Co(acac)2 adsorbed on α-cristobalite SiO2(101) with 4.9 single silanols per nm², coverage 0.61 per nm², intact | r²SCAN+rVV10 | E$_{def}$(surface): 0.22 eV | adsorbate strain energy (distortion/interaction analysis): 0.06 eV | ΔE$_{int}$ of the deformed adsorbate and slab: -1.57 eV | dispersion component of the adsorption energy from the nonlocal correlation functional: -0.50 eV